Computed values

r²SCAN+rVV10 run on CsTlSnCl6 [P312] finished: ab-plane effective electron mass = 3.0 m_e, me*[001] = 2.0 m_e
r²SCAN+rVV10 run on C10H22Cl4N2Pt [P2_1/c] finished: me*[001] = 2.2 m_e, electron effective mass along [010] = 3.1 m_e
r2SCAN run on double perovskite barium neodymium niobate finished: electron effective mass along [010] = 0.50 m_e, conduction-band effective mass at 3° from the c axis = 0.54 m_e, effective electron mass at 3° to the a* axis = 5.8 m_e
r2SCAN run on Rb3GaF6 [P-1] finished: effective electron mass at 7° to the [101] direction = 0.50 m_e, effective mass of electrons in the plane perpendicular to that direction = 0.51 m_e
r2SCAN run on Cs3PuNb2O8 [P-3m1] finished: ab-plane effective electron mass = 6.6 m_e
r²SCAN+rVV10 run on C11H9Cl2N3O5 [P-1] finished: effective electron mass at 5° to the [01−1] direction = 12 m_e
r2SCAN run on Y2CuO4 [Cmce] finished: electron effective mass along [010] = 0.99 m_e, me*[001] = 1.0 m_e
r2SCAN run on K2InGaO4 [I-4] finished: ab-plane effective electron mass = 0.41 m_e, me*[001] = 0.38 m_e